Computed values

LDA predicts that Zn2Pb5Se3Te4 (space group Imm2) (remark: doubtful: so small a gap may close between the k-points) has a calculated Eg of 0.05 eV.